Simulation summary

tetragonal RuCu4Al2 (space group I4mm) was studied in r2SCAN meta-GGA, where its density of states within about 0.4 eV of the Fermi energy equals 0.647 states/eV per atom. Within HSEsol, ZrCu4Al8 (space group C2/m) is found to have a density of states within about 0.4 eV of the Fermi energy of 0.276 states/eV per atom. Sr2Ag4SbAs3 (space group P-4m2) was studied in HISS, where its density of states within about 0.4 eV of the Fermi energy equals 0.193 states/eV per atom. NbWCl8 (space group C2) was studied in DFT-LDA, where its density of states within about 0.4 eV of the Fermi energy equals 0.444 states/eV per atom. A Ta-for-Ti substitution (next to 4 Cu and 4 Ru) in orthorhombic Ti4Ru3Cu (space group Pmmm) (1 in 16) was studied in r2SCAN meta-GGA, where its density of states within about 0.4 eV of the Fermi energy equals 0.546 states/eV per atom. tetragonal Ti2MoNi9 (space group P4/mmm) was studied in r2SCAN meta-GGA, where its density of states within about 0.4 eV of the Fermi energy equals 1.068 states/eV per atom. Within HSE06 hybrid DFT, a neutral Ir vacancy (10-fold site) in hexagonal SrIr6SiAs3 (space group P-6m2) (33-atom cell) is found to have a density of states within about 0.4 eV of the Fermi energy of 0.292 states/eV per atom. Within r2SCAN+rVV10, Ru substituting for Ta in 1T-TaS2 (space group P-3m1) (25% Ru) is found to have a density of states within about 0.4 eV of the Fermi energy of 0.285 states/eV per atom. Within r2SCAN meta-GGA, tetragonal Hf2Ni9Al (space group P4/mmm) is found to have a density of states within about 0.4 eV of the Fermi energy of 0.634 states/eV per atom. Within DFT-LDA, triclinic Zr4CN3 (space group P-1) is found to have a density of states within about 0.4 eV of the Fermi energy of 0.293 states/eV per atom. Neutral In on the Au site (next to 6 Au, 1 In, 3 Mg and 4 Sc) in rhombohedral MgSc2Au4In (space group R-3m) (32-atom cell) was studied in HSE06 hybrid DFT, where its density of states within about 0.4 eV of the Fermi energy equals 0.379 states/eV per atom. Within DFT (PBEsol), ZrTa5Ru8Ga2 (space group P2/m) is found to have a density of states within about 0.4 eV of the Fermi energy of 0.697 states/eV per atom and an energy of mixing ΔE_mix (reference states: Zr3Ru4Ga and Ta3Ru4Ga, both in space group R-3m) of -5.334 meV/atom.